Simulation summary

When an ultrathin sheet of TiSeTe (lattice fixed to that of HfSeTe) is calculated with DFT-PBE (remark: doubtful), the density of states within about 0.2 eV of the Fermi level is 0.252 states/eV per atom. When δ-titanium hydride (No. 225) (under 4.5 GPa pressure) is calculated with rev-vdW-DF2, the density of states within about 0.2 eV of the Fermi level is 0.564 states/eV per atom and the mean Fermi velocity is 1.948 10⁵ m/s.